We ran RPBE on rescaled r2SCAN geometries on hydrogen interstitial migration in TiSi2 (Cmcm) (remark: not checked against measurements) and found that its diffusion barrier in the (010) plane without zero-point correction is 0.26 eV and its activation energy for migration in the (010) plane including r2SCAN zero-point energy is 0.20 eV.